[r²SCAN] triclinic Co₄Ga intermetallic (P1̄): d ln M/d ln V = 0.49, K = 183 GPa
[r²SCAN] tetragonal Fe₂YSiB (I4mm): average volume per atom = 13.3 A^3/atom
[r2SCAN+rVV10] tetragonal barium palladium zinc antimonide (BaPdZnSb₂) (P4/nmm): average Bader volume of Ba = 26.5 Å³, average Bader volume of Pd = 22.1 Å³, average Bader volume of Zn = 18.0 Å³, average Bader volume of Sb = 28.8 Å³
[r²SCAN] tetragonal yttrium ruthenium tin boride (Y₂Ru₅SnB₂) (P4/mbm): unscreened free-electron (Drude) plasma energy = 3.43 eV, smallest eigenvalue of the unscreened plasma frequency tensor = 2.60 eV, lowest-energy plasmon = 13.34 eV, solar absorptance of an opaque sample = 47 %, VLT (10 nm film) = 36 %, hyperbolic window width = 0.00 eV